Computed values

formula & symmetry & system & method & calculated smallest direct gap [eV] \\
\hline
WLi$_2$O$_4$ & Fd$\bar{3}$m & -1.2% isotropic strain within the (001) plane & DFT-PBEsol & 4.620 \\